rhombohedral BFO | r²SCAN | formation energy -1.48 eV per atom
PtMg2BaSi (space group I4mm, no. 107) | PBEsol (remark: without LO-TO splitting) | highest zone-center phonon 305 cm⁻¹
Mg2HgZnS4 (space group P3m1), at 4 GPa | r²SCAN | change in volume -5.521 %
Sr2TeBr2 (space group R-3m, no. 166) | GLLB-SC | electron effective mass 0.64 electron masses